Crystal, Space group, Case, Theory, Remark, Result
diamond cubic silicon, "Fd-3m, no. 227", "carbon–fluorine complex (C(Si)–F(i)), net spin 0 μB at charge +1 and 1 μB at charge 0", r²SCAN, one charge is never the lowest (negative U), "mass-weighted displacement ΔQ between charge states +1 and 0 1.23 amu^½ Å; largest atom displacement on changing charge state, +1/0 0.16 angstrom"
4H-silicon carbide, -, "complex of a scandium-on-silicon substitution and a vanadium-on-silicon substitution, on the quasi-cubic site of Si and the quasi-cubic site of Si, net spin 0 μB at charge 0 and 1 μB at charge -1, in a metastable form at charge 0", HISS, -, "mass-weighted displacement ΔQ between charge states 0 and -1 0.63 amu^½ Å; largest atom displacement on changing charge state, 0/-1 0.08 angstrom"